DFT results

* wurtzite AlN (space group P63mc), Ru on Al's site, charge -2, 3 unpaired electrons, no free-carrier scattering, 1e20 defects/cm³: r2SCAN + T-matrix and Boltzmann transport (remark: this method missed its lab check on dopants that give free carriers; the defect's scattering is probably a little low; leaves out scattering by the defect's spin or reorientation) mean phonon-defect scattering rate (2 THz) 5.5 ns⁻¹, mean phonon-defect scattering rate (3 THz) 260 ns⁻¹, mean phonon-defect scattering rate (4 THz) 66 ns⁻¹, mean phonon-defect scattering rate (6 THz) 150 ns⁻¹, mean phonon-defect scattering rate (8 THz) 170 ns⁻¹, mean phonon-defect scattering rate (12 THz) 170 ns⁻¹
* zincblende InP, C_i, +2 charge state, 1 × 10²⁰ defects per cm³, excluding phonon scattering by free carriers: r2SCAN + T-matrix and Boltzmann transport (remark: this method missed its lab check on dopants that give free carriers; the defect's scattering is probably a little low) mean phonon-defect scattering rate (0.5 THz) 0.47 ns⁻¹, mean phonon-defect scattering rate (1 THz) 56 ns⁻¹, mean phonon-defect scattering rate (1.5 THz) 92 ns⁻¹, mean phonon-defect scattering rate (2 THz) 66 ns⁻¹, mean phonon-defect scattering rate (3 THz) 76 ns⁻¹